Calculated properties

amorphous 2:1:1 indium-gallium-zinc oxide, O atom (bonded to 2 In, 1 Ga and 1 Zn at 2.04 to 2.11 Å), defect-free, quenched sample 3 / HSE06 on r2SCAN geometries (remark: such values missed their lab check; a learned potential made the glass) / ¹⁷O C_Q 3.31 MHz
hydroxylated (-111) surface of monoclinic HfO2 with 2.3 terminal and 2.3 bridging OH groups per nm², C atom (in C12H14Hf; bonded to 3 H and C; 1.1 Å above the adsorbate-free surface's top heavy atom) of the adsorbed product of the step O-H* + O-Hf(MeCp)2(OMe)* → (O)2Hf(MeCp)2* + MeOH (earlier: Hf(MeCp)2Me(OMe) binds at O-H and loses Me as CH4), coverage 0.76 per nm² / r2SCAN+rVV10 (remark: the product may have lower forms) / min. C-H bond distance 1.09 Å / C-H bond length (max) 1.10 Å / bonded C–C distance 1.49 Å
Si(100)-(2×1), with one H on each dimer atom, O atom (in C3H9HfO3; bonded to C and Hf; one of 3 alike) of the adsorbed product of the step Si-H* + Hf(OMe)4 → Si-Hf(OMe)3* + MeOH, coverage 0.85 per nm² / r2SCAN ΔSCF on r2SCAN+rVV10 geometries (remark: not checked against measurements; the product may have lower forms) / O 1s core-electron binding energy shift (ΔCEBE) relative to O bonded to both C and Hf in gas-phase tetramethoxyhafnium -0.18 eV / initial-state part of the O 1s shift (relative to O bonded to C and Hf in gaseous Hf(OMe)4) 1.23 eV / final-state (screening) part of the O 1s shift (relative to O bonded to C and Hf in gaseous Hf(OMe)4) -1.41 eV
wurtzite AlN with Mg on 8.33% of the cation sites and Ti on 8.33% of the cation sites, (0001) film at -3% biaxial strain, one quasi-random Al40Mg4Ti4N48 cell, uniform polarization reversal through the layered hexagonal structure / r2SCAN+rVV10 (remark: not checked against measurements) / barrier height for polarization switching 567.2 meV per formula unit / reaction energy of polarization switching, E_final − E_initial, without dopant rearrangement 5.8 meV per formula unit / ½ΔP on switching, c-axis component 144.6 μC cm⁻²